Simulation summary

Ga3BN4 [Cm, no. 8] / HSE / magnetic moment per atom: 0.00 μB per atom
CsP5 [Pmc21, no. 26] / r2SCAN+rVV10 / computed minimum direct band gap: 1.62 eV